Q: What does rev-vdW-DF2 give for the band of the O-H stretch of weakly hydrogen-bonded OH bonded to Si (the lower in wavenumber of 2 such; 2 modes per cell) at the reacting site before the step O-H* + HfCl4 → O-HfCl3* + HCl on α-cristobalite SiO2(101) with 4.9 single silanols per nm² (1.6 nm² cell) (remark: such values missed their lab check in r2SCAN+rVV10)?
A: The intensity-weighted band center in the harmonic approximation is 3539 cm-1.